Within mBEEF, Pd2Au2Al in I4/mmm (remark: doubtful: it includes the strain energy of another functional's geometry) is found to have a formation energy per atom of -0.58 eV atom⁻¹.
CuSn4 in P4/nbm was studied in LDA, where its formation energy per atom equals 0.08 eV atom⁻¹.
Within PET-OMAD-S (machine-learned potential), Pt4Pd4Zn in I4/mmm is found to have a formation energy per atom of -0.16 eV atom⁻¹.
A 2D sheet of HfSn3S5Se3 in Pm (1-layer slab) was studied in r2SCAN+D3(BJ), where its formation energy per atom equals -0.74 eV atom⁻¹.
Within PBEsol, Hf2ZrScAl6 in C2 is found to have a formation energy per atom of -0.44 eV atom⁻¹.
BaSiTe3 in P-1 was studied in MS0, where its formation energy per atom equals -0.78 eV atom⁻¹.
Within TM, NiSn3 in P63/m (remark: doubtful: it includes the strain energy of another functional's geometry) is found to have a formation energy per atom of -0.18 eV atom⁻¹.
Sr5Ca2 in C2/c was studied in PET-OMAD-S (machine-learned potential), where its formation energy per atom equals 0.02 eV atom⁻¹.
Within mBEEF, a 2D sheet of Ti3Te2 in I4/mmm (1-layer slab) (remark: doubtful: it includes the strain energy of another functional's geometry) is found to have a formation energy per atom of -0.59 eV atom⁻¹.
Within MS-PBEl, BeGeN2 in Pna21 (remark: doubtful: it includes the strain energy of another functional's geometry) is found to have a formation energy per atom of -0.60 eV atom⁻¹.
Hf4AgPd3Cu4 in I4mm was studied in r2SCAN, where its formation energy per atom equals -0.42 eV atom⁻¹.
Within LAK, BaPbTaNbO6 in I4/mmm (remark: doubtful: it includes the strain energy of another functional's geometry) is found to have a formation energy per atom of -2.70 eV atom⁻¹.
Within HSE06, Rb2Pd3S4 in Fddd (remark: doubtful: it includes the strain energy of another functional's geometry) is found to have a formation energy per atom of -0.91 eV atom⁻¹.
zinc-blende AlAs in F-43m was studied in r2SCAN, where its formation energy per atom equals -0.63 eV atom⁻¹. When AlAs (F-43m) is measured, the formation enthalpy is -116.32 kJ/mol, or -0.60279 eV/atom (298.15 K).
ordered W0.25Mo0.75P1.5Sb0.5 in Cm was studied in r2SCAN, where its formation energy per atom equals -0.30 eV atom⁻¹.
Pt4PdCu4 in I4/mmm was studied in r2SCAN, where its formation energy per atom equals -0.11 eV atom⁻¹.
Within PBEsol, Tl2MnBr4Cl2 in I4/mmm is found to have a formation energy per atom of -0.90 eV atom⁻¹.
HfPtGe in Pnma was studied in MACE-MPA-0 (machine-learned potential), where its formation energy per atom equals -0.91 eV atom⁻¹.
Within PBEsol, LaPdIn in P-62m is found to have a formation energy per atom of -0.81 eV atom⁻¹.
Zn2Ga2N2SO in Pm was studied in PBEsol, where its formation energy per atom equals -0.71 eV atom⁻¹.
Within MS-B86bl, In4Ga3BSb8 in P3m1 is found to have a formation energy per atom of 0.03 eV atom⁻¹.
Within SevenNet-0 (machine-learned potential), Ba2Cu3O5 in Cmmm is found to have a formation energy per atom of -1.45 eV atom⁻¹.
Within LDA, VSnS2Se2 in Pm (remark: doubtful: it includes the strain energy of another functional's geometry) is found to have a formation energy per atom of -0.51 eV atom⁻¹.
ZnCd5Se3Te2S in Pm was studied in LDA (remark: doubtful: it includes the strain energy of another functional's geometry), where its formation energy per atom equals -0.49 eV atom⁻¹.
ZrTa2C3 in C2/c was studied in TM (remark: doubtful: it includes the strain energy of another functional's geometry), where its formation energy per atom equals -0.82 eV atom⁻¹.
Ba3Rh3CuIr2Sn6 in F222 was studied in LDA (remark: doubtful: it includes the strain energy of another functional's geometry), where its formation energy per atom equals -0.44 eV atom⁻¹.
Na2CdBr2Cl2 in Cmmm was studied in PET-OMAD-S (machine-learned potential), where its formation energy per atom equals -1.46 eV atom⁻¹.
TiNb2Si2 in P4/mbm was studied in vdW-DF2 (remark: doubtful: it includes the strain energy of another functional's geometry), where its formation energy per atom equals -0.47 eV atom⁻¹.
ordered Hf0.25Zr0.75SeH2 in R3m was studied in PBEsol, where its formation energy per atom equals -0.88 eV atom⁻¹.
Y2Ti2Ga2B in C2/m was studied in r2SCAN+rVV10, where its formation energy per atom equals -0.42 eV atom⁻¹.
ordered Zn0.2Cd0.8Se in I-4 was studied in HSE06, where its formation energy per atom equals -0.77 eV atom⁻¹.
Within mBEEF, Pd5Au7 in C2/m (remark: doubtful: it includes the strain energy of another functional's geometry) is found to have a formation energy per atom of -0.07 eV atom⁻¹.